Simulation summary

AgRu (P-6m2) by PBEsol => formation enthalpy 0.58 eV per atom
CrSi2 (chromium disilicide) (I4/mmm), (110) surface plane, 8.7 Å thick layer by r2SCAN (remark: doubtful: it includes the strain energy of another functional's geometry) => E_surf 2.17 J/m²